- wurtzite CdTe: DFT (r2SCAN) frequency of the lowest Γ-point optical mode (negative values denote imaginary frequencies) 29.53 cm⁻¹
- CdZnSeTe (P3m1): DFT-PBE frequency of the lowest Γ-point optical mode (negative values denote imaginary frequencies) 38.38 cm⁻¹